DFT results

r2SCAN+rVV10 with HSE06 band edges predicts that cubic CoSi(100) deposited on tetragonal CaHCl(001) (remark: this method failed a lab check: a barrier's change between two metals on one substrate) has a Schottky barrier Φn of 1.48 eV and a Schottky barrier Φp of 3.44 eV.
r2SCAN+rVV10 with HSE06 band edges predicts that Fm-3m LaH2(111) on P41212 TeO2(110) (remark: this method failed a lab check: a barrier's change between two metals on one substrate) has a Schottky barrier Φn of 0.976 eV and a Schottky barrier Φp of 3.15 eV.
r2SCAN with HSE06 band edges predicts that TaN on SiGe(001) (remark: this method failed a lab check: a barrier's change between two nitrides or other such compounds on Si or Ge) has a Schottky barrier Φn of 0.976 eV and a Schottky barrier Φp of 0.0588 eV.
r2SCAN+rVV10 with HSE06 band edges predicts that fcc Rh(100) deposited on tetragonal BaCu₂O₂(001) (remark: this method failed a lab check: a barrier's change between two metals on one substrate) has a Schottky barrier Φn of 0.939 eV and a Schottky barrier Φp of 1.64 eV.
r2SCAN+rVV10 with HSE06 band edges gives β-Mo₂N(001) deposited on orthorhombic MoO₃(100) (remark: this method failed a lab check: a barrier's change between two metals on one substrate) a Schottky barrier Φn of 0.228 eV and a Schottky barrier Φp of 2.98 eV.
r2SCAN with hybrid band edges predicts that a-ScTaO₄/4H-SiC (remark: a learned potential made the glass; this method failed a lab check: barrier for electrons) has an electron barrier from the semiconductor into the insulator of 0.442 eV.
Experimentally, Co on InP has a Schottky barrier for electrons of 0.46 eV ((100) face, 300 K, n-type, chemically etched surface, I-V) and a Schottky barrier for holes of 0.81 eV ((100) face, 300 K, p-type, chemically etched surface, I-V). r2SCAN+rVV10 with HSE06 band edges predicts that hexagonal Co(0001) deposited on cubic InP(110) (remark: this method failed a lab check: a barrier's change between two metals on one substrate) has a Schottky barrier Φn of 0.149 eV and a Schottky barrier Φp of 1.23 eV.
r2SCAN+rVV10 with HSE06 band edges predicts that cubic NiAl(110) deposited on orthorhombic BaSiO₃(001) (remark: this method failed a lab check: a barrier's change between two metals on one substrate) has a Schottky barrier Φn of 2.47 eV and a Schottky barrier Φp of 3.99 eV.
r2SCAN+rVV10 with HSE06 band edges gives Cu3Au(111) on ZrO2(001) (baddeleyite structure) a Schottky barrier Φn of 1.43 eV.
r2SCAN+rVV10 with HSE06 band edges predicts that tetragonal FePd(101) deposited on tetragonal GeO₂(101) (remark: this method failed a lab check: a barrier's change between two metals on one substrate) has a Schottky barrier Φn of 0.990 eV and a Schottky barrier Φp of 2.76 eV.
r2SCAN+rVV10 with HSE06 band edges predicts that W(110)/1L SnS₂ (remark: the sheet didn't stay whole; this method failed a lab check: a barrier's change between two contacts, against spectra) has a Schottky barrier Φn of 0.878 eV and a Schottky barrier Φp of 1.59 eV.
r2SCAN+rVV10 with HSE06 band edges gives Fm-3m Ir(111) on Fm-3m Na2S(111) (remark: this method failed a lab check: a barrier's change between two metals on one substrate) a Schottky barrier Φn of 2.34 eV and a Schottky barrier Φp of 1.24 eV.
r2SCAN with HSE06 band edges gives the FeGe/Ga₂AsSb(001) metal-semiconductor junction (remark: this method failed a lab check: a barrier's change between two contacts on one III–V crystal; this method failed a lab check: a barrier's change between two nitrides or other such compounds on Si or Ge) a Schottky barrier Φn of 0.213 eV and a Schottky barrier Φp of 0.199 eV.
r2SCAN+rVV10 with HSE06 band edges predicts that monolayer MoSi2N4 on Mo(110) (remark: this method failed a lab check: a barrier's change between two contacts, against spectra) has a Schottky barrier Φn of -0.0181 eV and a Schottky barrier Φp of 2.40 eV.
r2SCAN+rVV10 with HSE06 band edges gives I4/mmm TiAl3(001) on Cmc21 Gd3GaO6(110) (remark: this method failed a lab check: a barrier's change between two metals on one substrate; 4f levels left out) a Schottky barrier Φn of 1.73 eV and a Schottky barrier Φp of 3.59 eV.
r2SCAN+rVV10 with HSE06 band edges predicts that fcc Ag(111) deposited on rhombohedral NiTiO₃(0001) (remark: this method failed a lab check: a barrier's change between two metals on one substrate) has a Schottky barrier Φn of 1.73 eV and a Schottky barrier Φp of 2.43 eV.